{"formula": "Si (silicon)", "case": "vanadium at an interstitial site, charge +1, spin 2, about D2d symmetry, nucleus: Si with 4 Si at 2.35 to 2.36 Å, 4.52 Å from the atom with the most spin, mean of 8 alike", "xc": "r2SCAN on HSE06 geometries", "remark": "the ground state is unsure", "Voronoi atomic spin population ρ [electrons]": 0.006}
{"formula": "4H-silicon carbide", "case": "cobalt at an interstitial site, 4H polytype, charge +1, spin 1, about C3v symmetry, nucleus: Si with 4 C at 1.88 to 1.90 Å, 3.78 Å from the atom with the most spin, mean of 3 alike", "xc": "DD-PBE0 on HSE06 geometries", "Voronoi atomic spin population ρ [electrons]": 0.010}